DFT results

formula, symmetry, case, theory, remark, result
reaction star-C4* → CCC* + C* on Si-terminated tetragonal WSi2(112), -, star-C4: three bare carbon atoms around a fourth, harmonic transition-state theory on rev-vdW-DF2, this method missed its lab check on barriers; the surface itself rearranges, "log10 of the rate constant of the forward reaction in s⁻¹ at 200 °C 5.5; log10 of the rate constant of the forward reaction in s⁻¹ at 300 °C 7.0; log10 of the rate constant of the forward reaction in s⁻¹ at 400 °C 8.0; lg(k_rev/s⁻¹) at 300 °C, site-normalised, unit coverages 2.9"
alpha-W, -, "V_W–Ge_W center, in the lowest form on its migration path", RPBE, the same calculation in PBEsol missed its lab check, Ω_rel -6.4 Å3
h-BN, P63/mmc, point defect S_N, HSE06 hybrid DFT, this method missed its lab check on levels, "ZPL (h⁺ capture at q = 0) 4.00 eV; dFC (hole capture, initial charge state 0) 0.64 eV; average phonon energy ⟨ħω⟩ for hole trapping at a defect of charge 0 94 meV; HR factor S, lower limit (h⁺ capture, charge state 0) 6.8; classical barrier for nonradiative hole capture in charge state 0 4.43 eV; peak emission energy Eem for hole capture at charge 0 (if radiative) 3.36 eV"
(10-10) 180° domain wall in wurtzite AlN, -, "the zigzag inversion boundary IDB*, at +1% biaxial strain across the polar axis", HSE06 on r2SCAN+rVV10 geometries, not checked against measurements; small changes of the gap are unreliable, "computed energy band gap (of a single domain, on the supercell's k-mesh) 5.41 eV; computed energy band gap (with the walls, on the supercell's k-mesh) 5.30 eV; valence band edge relative to the single-domain value 0.08 eV; conduction band minimum relative to that of a single domain -0.03 eV"